Calculated properties

- Nb₁₇O₄₇ in P2/m, no. 10: MACE-MPA-0 (machine-learned potential) (remark: without LO-TO splitting) highest phonon wavenumber at q = 0 (without LO–TO splitting) 839 1/cm
- CsK2AsO4 in I-42m: DFT (PBEsol) (remark: without LO-TO splitting) highest phonon wavenumber at q = 0 (without LO–TO splitting) 767 1/cm
- HfTiFe3Sb2 in R3m: DFT (PBEsol) (remark: without LO-TO splitting) highest phonon wavenumber at q = 0 (without LO–TO splitting) 295 1/cm
- As₄Al₂NSb₅ in Pm, no. 6: MACE-MPA-0 (machine-learned potential) (remark: doubtful: it relaxed to a cell whose proportions differ from the given one's by over 8%; without LO-TO splitting) highest phonon wavenumber at q = 0 (without LO–TO splitting) 329 1/cm
- CrRhAu in P4/nmm: MACE-MPA-0 (machine-learned potential) (remark: not the ground state; without LO-TO splitting) highest phonon wavenumber at q = 0 (without LO–TO splitting) 225 1/cm
- TiCo2Sn in P4/mmm, -0.5% biaxial strain in the (001) plane: DFT (PBEsol) (remark: without LO-TO splitting) highest phonon wavenumber at q = 0 (without LO–TO splitting) 271 1/cm
- Au₅Si₃ in P4/mmm, no. 123: MACE-MPA-0 (machine-learned potential) (remark: without LO-TO splitting) highest phonon wavenumber at q = 0 (without LO–TO splitting) 223 1/cm
- LiZn2ScO4 in I-42m: DFT (PBEsol) (remark: doubtful; without LO-TO splitting) highest phonon wavenumber at q = 0 (without LO–TO splitting) 609 1/cm
- Pb2Hg3Te5 in I-4m2: r2SCAN meta-GGA (remark: without LO-TO splitting) highest phonon wavenumber at q = 0 (without LO–TO splitting) 130 1/cm
- Ti₇Pt in Fm3̄m, no. 225: GFN1-xTB (tight binding) (remark: without LO-TO splitting) highest phonon wavenumber at q = 0 (without LO–TO splitting) 325 1/cm
- GaAuTe₂ in I4̄2d, no. 122: DFT (PBEsol) (remark: without LO-TO splitting) highest phonon wavenumber at q = 0 (without LO–TO splitting) 202 1/cm
- ordered Mg₀.₅Zn₀.₅S in P4̄m2, no. 115, +0.75% (001) biaxial strain: SevenNet-l3i5 (machine-learned potential) (remark: without LO-TO splitting) highest phonon wavenumber at q = 0 (without LO–TO splitting) 338 1/cm